DFT (r2SCAN) predicts that an O atom (bonded to 3 Ga; 2.30 Å from the defect) at interstitial H (charge -1; as H on metal; nearest metals Ga at 1.7 Å, Ga at 1.8 Å, Ga at 2.7 Å, Ga at 3.2 Å and Ga at 3.2 Å) in a-InGaO (In:Ga = 1:5) (remark: not checked against measurements; a learned potential made the glass; usually not the lowest form at this charge; without the cell's charged background, about 0.2 eV higher per unit of positive charge; with the core hole its sign may differ) has an initial-state O 1s binding-energy shift (relative to its element's mean in the defect-free film) of -0.11 eV and an initial-state O 1s binding-energy shift (relative to the same atom without the defect) of -0.66 eV.

DFT (r2SCAN) gives an O atom (bonded to 2 In and 2 Ga; 2.73 Å from the defect) at an O vacancy with two H 2.2 and 4.7 Å away (charge +2; as one H on metal and a hydroxyl; the missing O was bonded to 2 In, 1 Ga and 1 Zn; the metals nearest to the vacant site are Zn at 2.0 Å, Ga at 2.1 Å, In at 2.5 Å, In at 2.9 Å and Ga at 3.2 Å) in amorphous mixed oxide of indium, gallium and zinc in the atomic proportions 1:2:1 (remark: not checked against measurements; a learned potential made the glass; without the cell's charged background, about 0.2 eV higher per unit of positive charge; with the core hole its sign may differ) an initial-state O 1s binding-energy shift (relative to its element's mean in the defect-free film) of -0.03 eV and an initial-state O 1s binding-energy shift (relative to the same atom without the defect) of 0.06 eV.

DFT (r2SCAN) predicts that an O atom (bonded to 3 In and 1 Zn; 3.07 Å from the defect) at an O vacancy holding two H (charge +2; as one H on metal and a hydroxyl; the missing O was bonded to 2 In and 1 Zn; nearest metals Zn at 1.9 Å, In at 2.3 Å, In at 2.5 Å, Zn at 2.7 Å and In at 3.4 Å) in a-InZnO (In:Zn = 5:1) (remark: not checked against measurements; a learned potential made the glass; without the cell's charged background, about 0.2 eV higher per unit of positive charge; with the core hole its sign may differ) has an initial-state O 1s binding-energy shift (relative to its element's mean in the defect-free film) of 0.32 eV and an initial-state O 1s binding-energy shift (relative to the same atom without the defect) of 0.01 eV.

DFT (r2SCAN) predicts that an O atom (bonded to 1 Ga and 3 Zn; 3.57 Å from the defect) at interstitial H (charge -1; as a hydroxyl; nearest metals Ga at 2.3 Å, Zn at 2.4 Å, Ga at 2.6 Å, Ga at 2.7 Å and Zn at 2.8 Å) in a-GaZnO (Ga:Zn = 1:2) (remark: not checked against measurements; a learned potential made the glass; it may ionize in a larger cell; metals trap two of the electrons, and in HSE06 such forms are almost never as stable as charge +1; without the cell's charged background, about 0.2 eV higher per unit of positive charge; with the core hole its sign may differ) has an initial-state O 1s binding-energy shift (relative to its element's mean in the defect-free film) of 0.80 eV and an initial-state O 1s binding-energy shift (relative to the same atom without the defect) of 0.04 eV.

DFT (r2SCAN) predicts that an O atom (bonded to 1 Ga and 2 Zn; 3.34 Å from the defect) at an O vacancy (charge +2; the missing O was bonded to 1 Ga and 3 Zn; nearest metals Ga at 2.1 Å, Zn at 2.7 Å, Zn at 2.8 Å, Zn at 2.9 Å and Ga at 3.2 Å) in amorphous Ga-Zn oxide (Ga:Zn = 1:1) (remark: not checked against measurements; a learned potential made the glass; includes a lasting rearrangement of the glass; without the cell's charged background, about 0.2 eV higher per unit of positive charge; with the core hole its sign may differ) has an initial-state O 1s binding-energy shift (relative to its element's mean in the defect-free film) of -0.26 eV and an initial-state O 1s binding-energy shift (relative to the same atom without the defect) of 0.35 eV.

DFT (r2SCAN) gives an O atom (bonded to 1 Ga and 2 Zn; 2.79 Å from the defect) at an O vacancy (charge 0; the missing O was bonded to 2 Ga and 1 Zn; nearest metals Ga at 1.3 Å, Ga at 1.5 Å, Zn at 3.1 Å, Ga at 3.9 Å and In at 3.9 Å) in amorphous InGaZnO4 of low density (5.24 g/cm³) (remark: not checked against measurements; a learned potential made the glass; with the core hole its sign may differ) an initial-state O 1s binding-energy shift (relative to its element's mean in the defect-free film) of -0.76 eV and an initial-state O 1s binding-energy shift (relative to the same atom without the defect) of 0.18 eV.

DFT (r2SCAN) gives an O atom (bonded to 3 In; to 3 In and 1 Zn without the defect; 2.98 Å from the defect) at an O vacancy with one H 2.2 Å away (charge -1; as H on metal; the missing O was bonded to 2 In and 1 Zn; the metals nearest to the vacant site are In at 1.6 Å, In at 1.8 Å, Zn at 2.3 Å, In at 3.2 Å and In at 3.3 Å) in a-InZnO (In:Zn = 1:1) (remark: not checked against measurements; a learned potential made the glass; the structure isn't a minimum in HSE06; it may ionize in a larger cell; metals trap two of the electrons, and in HSE06 such forms are almost never as stable as charge +1; without the cell's charged background, about 0.2 eV higher per unit of positive charge; with the core hole its sign may differ) an initial-state O 1s binding-energy shift (relative to its element's mean in the defect-free film) of -0.15 eV and an initial-state O 1s binding-energy shift (relative to the same atom without the defect) of -0.27 eV.

DFT (r2SCAN) predicts that an O atom (bonded to 1 In, 1 Ga and 1 Zn; 3.72 Å from the defect) at an O vacancy with one H 3.6 Å away (charge -1; as H on metal; the missing O was bonded to 2 In and 1 Zn; the metals nearest to the vacant site are In at 1.6 Å, In at 2.1 Å, In at 2.2 Å, Zn at 2.6 Å and Zn at 3.1 Å) in amorphous mixed oxide of indium, gallium and zinc in the atomic proportions 3:1:1 (remark: not checked against measurements; a learned potential made the glass; it may ionize in a larger cell; metals trap two of the electrons, and in HSE06 such forms are almost never as stable as charge +1; without the cell's charged background, about 0.2 eV higher per unit of positive charge; with the core hole its sign may differ) has an initial-state O 1s binding-energy shift (relative to its element's mean in the defect-free film) of -0.49 eV and an initial-state O 1s binding-energy shift (relative to the same atom without the defect) of 0.01 eV.

DFT (r2SCAN) gives an O atom (bonded to 1 In and 2 Ga; 2.94 Å from the defect) at interstitial H (charge -1; as H on metal; nearest metals In at 1.8 Å, In at 2.3 Å, Ga at 2.5 Å, In at 3.2 Å and Ga at 3.5 Å) in a-InGaO (In:Ga = 2:1) (remark: not checked against measurements; a learned potential made the glass; usually not the lowest form at this charge; without the cell's charged background, about 0.2 eV higher per unit of positive charge; with the core hole its sign may differ) an initial-state O 1s binding-energy shift (relative to its element's mean in the defect-free film) of -0.25 eV and an initial-state O 1s binding-energy shift (relative to the same atom without the defect) of 0.01 eV.

DFT (r2SCAN) gives an O atom (bonded to 1 In and 2 Ga; 1.68 Å from the defect) at an O vacancy holding two H (charge +2; as one H on metal and a hydroxyl; the missing O was bonded to 3 In and 1 Ga; nearest metals In at 2.1 Å, In at 2.2 Å, Ga at 2.4 Å, In at 2.4 Å and Ga at 3.7 Å) in amorphous mixed oxide of indium, gallium and zinc in the atomic proportions 3:2:1 (remark: not checked against measurements; a learned potential made the glass; without the cell's charged background, about 0.2 eV higher per unit of positive charge; with the core hole its sign may differ) an initial-state O 1s binding-energy shift (relative to its element's mean in the defect-free film) of 0.16 eV and an initial-state O 1s binding-energy shift (relative to the same atom without the defect) of 0.21 eV.

DFT (r2SCAN) predicts that an O atom (bonded to 4 Ga; 3.28 Å from the defect) at interstitial H (charge -1; as a hydroxyl; nearest metals Ga at 2.4 Å, Ga at 2.4 Å, Ga at 2.5 Å, In at 2.6 Å and Ga at 3.1 Å) in a-InGaO (In:Ga = 1:2) (remark: not checked against measurements; a learned potential made the glass; metals trap two of the electrons, and in HSE06 such forms are almost never as stable as charge +1; includes a lasting rearrangement of the glass; without the cell's charged background, about 0.2 eV higher per unit of positive charge; with the core hole its sign may differ) has an initial-state O 1s binding-energy shift (relative to its element's mean in the defect-free film) of -0.41 eV and an initial-state O 1s binding-energy shift (relative to the same atom without the defect) of -0.15 eV.

DFT (r2SCAN) predicts that an O atom (bonded to 4 Zn; 3.19 Å from the defect) at interstitial H (charge -1; as H on metal; nearest metals Zn at 1.5 Å, Zn at 2.0 Å, Zn at 2.7 Å, Zn at 2.8 Å and Zn at 3.0 Å) in a-GaZnO (Ga:Zn = 1:5) (remark: not checked against measurements; a learned potential made the glass; usually not the lowest form at this charge; without the cell's charged background, about 0.2 eV higher per unit of positive charge; with the core hole its sign may differ) has an initial-state O 1s binding-energy shift (relative to its element's mean in the defect-free film) of -0.49 eV and an initial-state O 1s binding-energy shift (relative to the same atom without the defect) of -0.30 eV.

DFT (r2SCAN) gives an O atom (bonded to 4 In; 3.66 Å from the defect) at an O vacancy holding two H (charge +2; as one H on metal and a hydroxyl; the missing O was bonded to 4 In; nearest metals In at 2.2 Å, In at 2.2 Å, In at 2.2 Å, In at 2.7 Å and In at 3.8 Å) in a-InGaO (In:Ga = 3:1) (remark: not checked against measurements; a learned potential made the glass; without the cell's charged background, about 0.2 eV higher per unit of positive charge; with the core hole its sign may differ) an initial-state O 1s binding-energy shift (relative to its element's mean in the defect-free film) of 0.55 eV and an initial-state O 1s binding-energy shift (relative to the same atom without the defect) of 0.41 eV.

DFT (r2SCAN) predicts that an O atom (bonded to 2 Ga and 1 Zn; 3.99 Å from the defect) at an O vacancy holding one H (charge +1; as H on metal; the missing O was bonded to 3 Ga; nearest metals Ga at 1.8 Å, Ga at 2.0 Å, Ga at 2.5 Å, Ga at 3.4 Å and In at 3.6 Å) in amorphous mixed oxide of indium, gallium and zinc in the atomic proportions 1:4:1 (remark: not checked against measurements; a learned potential made the glass; without the cell's charged background, about 0.2 eV higher per unit of positive charge; with the core hole its sign may differ) has an initial-state O 1s binding-energy shift (relative to its element's mean in the defect-free film) of 0.14 eV and an initial-state O 1s binding-energy shift (relative to the same atom without the defect) of 0.10 eV.